DFT results

formula	space group	system	functional	remark	result
Ti$_{5}$CN$_{4}$	R$\bar{3}$m, No. 166	-	DFT (PBE)	-	average DOS within approximately ±0.4 eV of the Fermi level 0.390 states/eV per atom
Al$_{2}$Bi$_{2}$Te$_{3}$	R$\bar{3}$m, No. 166	Br substituting for Te (3-fold site), substitution level 1/12	DFT-LDA	-	average DOS within approximately ±0.4 eV of the Fermi level 0.260 states/eV per atom
YAuGe	Cmc2$_{1}$, No. 36	Hf substituting for Y, substitution level 1/8	DFT (PBE)	-	average DOS within approximately ±0.4 eV of the Fermi level 0.283 states/eV per atom
Ga$_{3}$PSb$_{2}$	P3m1, No. 156	neutral Ga antisite on the Sb site (site 2 of 2), 24-atom supercell	DFT-LDA	doubtful	average DOS within approximately ±0.4 eV of the Fermi level 0.183 states/eV per atom
IrRhCu6	P-6m2	neutral C interstitial, 24-atom cell	r2SCAN+rVV10	-	average DOS within approximately ±0.4 eV of the Fermi level 0.586 states/eV per atom
WN (tungsten mononitride)	P6$_{3}$mc, No. 186	neutral N monovacancy, 36-atom supercell	DFT (PBE)	-	average DOS within approximately ±0.4 eV of the Fermi level 0.674 states/eV per atom
Ge7C	P-43m	-	GFN1-xTB (tight binding)	-	average DOS within approximately ±0.4 eV of the Fermi level 0.124 states/eV per atom
WTaSe$_{3}$Te	P3m1, No. 156	-	DFT-LDA	doubtful	average DOS within approximately ±0.4 eV of the Fermi level 0.421 states/eV per atom
BiRuO$_{3}$	R3c, No. 161	-	r2SCAN meta-GGA	doubtful	average DOS within approximately ±0.4 eV of the Fermi level 0.555 states/eV per atom
AlB2-type vanadium diboride	-	P substituting for B, substitution level 1/16	r2SCAN meta-GGA	-	average DOS within approximately ±0.4 eV of the Fermi level 0.424 states/eV per atom
MoGeSi	I4mm, No. 107	W substituting for Mo, 20% W doping	DFT-LDA	-	average DOS within approximately ±0.4 eV of the Fermi level 0.201 states/eV per atom
SiC	Cm	neutral C vacancy (next to 3 C), 30-atom cell	r2SCAN meta-GGA	doubtful	average DOS within approximately ±0.4 eV of the Fermi level 0.167 states/eV per atom
Fe$_{4}$Co$_{3}$Pd	Im$\bar{3}$m, No. 229	neutral Fe monovacancy, 32-atom supercell	DFT (PBEsol)	-	average DOS within approximately ±0.4 eV of the Fermi level 0.779 states/eV per atom; spin polarization near E$_{F}$ -58.88 %; total magnetization of the cell 63.95 μB; largest local magnetic moment (spin contribution) 2.811 μB
MgZn	Pmma, No. 51	-	DFT (PBE)	-	average DOS within approximately ±0.4 eV of the Fermi level 0.297 states/eV per atom
Nb$_{2}$W$_{2}$SSe$_{7}$	Pm, No. 6	As substituting for Se (site 7 of 7), substitution level 1/14	PBE+D3(BJ)	-	average DOS within approximately ±0.4 eV of the Fermi level 0.432 states/eV per atom
ZrTiN$_{2}$	P4/mmm, No. 123	-	r2SCAN meta-GGA	-	average DOS within approximately ±0.4 eV of the Fermi level 0.403 states/eV per atom
Ni$_{2}$CuIn$_{3}$	Cmmm, No. 65	-	DFT-LDA	doubtful: the average over energy may be far from the value at the Fermi level itself, and can even change the other way	average DOS within approximately ±0.4 eV of the Fermi level 0.430 states/eV per atom
TaMoSe$_{2}$Te$_{2}$	P3m1, No. 156	-	r2SCAN+rVV10	-	average DOS within approximately ±0.4 eV of the Fermi level 0.390 states/eV per atom
Ti$_{3}$HfCN$_{3}$	P4/mmm, No. 123	neutral Hf monovacancy, 32-atom supercell	DFT (PBEsol)	-	average DOS within approximately ±0.4 eV of the Fermi level 0.331 states/eV per atom
shandite-type Ni$_{3}$In$_{2}$S$_{2}$	-	-	DFT (PBE)	-	average DOS within approximately ±0.4 eV of the Fermi level 0.489 states/eV per atom
orthorhombic copper monotelluride	-	neutral Te monovacancy, 32-atom supercell	r2SCAN+D3(BJ)	-	average DOS within approximately ±0.4 eV of the Fermi level 0.408 states/eV per atom
Pt3Ni5Si8	Pm	-	DFT (PBEsol)	-	average DOS within approximately ±0.4 eV of the Fermi level 0.308 states/eV per atom
W$_{4}$Ge$_{3}$Si$_{5}$	Amm2, No. 38	neutral W monovacancy (next to 6 Ge and 4 Si), 24-atom supercell	rev-vdW-DF2	-	average DOS within approximately ±0.4 eV of the Fermi level 0.256 states/eV per atom
Au$_{4}$In$_{7}$Sb	Amm2, No. 38	-	DFT (PBEsol)	-	average DOS within approximately ±0.4 eV of the Fermi level 0.353 states/eV per atom
AlIn$_{3}$	Pm$\bar{3}$m, No. 221	-	DFT (PBE)	doubtful	average DOS within approximately ±0.4 eV of the Fermi level 0.497 states/eV per atom
CrB-type niobium monoboride	Cmcm, No. 63	C substituting for B, substitution level 1/14	DFT (PBE)	-	average DOS within approximately ±0.4 eV of the Fermi level 0.257 states/eV per atom
L21 ScCu$_{2}$In	-	Cd substituting for In, substitution level 1/8	DFT (PBE)	-	average DOS within approximately ±0.4 eV of the Fermi level 0.405 states/eV per atom
NbMoS4	P-6m2	Bi substituting for S (next to 3 Mo), 25% Bi	LAK	-	average DOS within approximately ±0.4 eV of the Fermi level 0.606 states/eV per atom
LaCoSi	P4/nmm	neutral H interstitial, 24-atom cell	DFT (PBEsol)	-	average DOS within approximately ±0.4 eV of the Fermi level 0.703 states/eV per atom; spin polarization near E$_{F}$ 9.79 %; largest local magnetic moment (spin contribution) 0.300 μB
Si$_{4}$C$_{3}$Ge	Pm, No. 6	B substituting for Si (next to 4 C), substitution level 1/16	r2SCAN meta-GGA	-	average DOS within approximately ±0.4 eV of the Fermi level 0.062 states/eV per atom
Sr$_{7}$Mg	P$\bar{6}$m2, No. 187	-	DFT (PBE)	doubtful	average DOS within approximately ±0.4 eV of the Fermi level 1.256 states/eV per atom
In$_{2}$GaP$_{2}$Bi	P3m1, No. 156	-	vdW-DF-cx	-	average DOS within approximately ±0.4 eV of the Fermi level 0.058 states/eV per atom